[PET-OMAD-S (machine-learned potential)] wurtzite-derived Zn2PN3, +1% isotropic strain within the (001) plane: V/N = 10.6 A^3/atom
[DFT (LDA)] VPt4S6Se4 (P3m1) (remark: doubtful: it includes the strain energy of another functional's geometry): ΔH_f = -0.58 eV/atom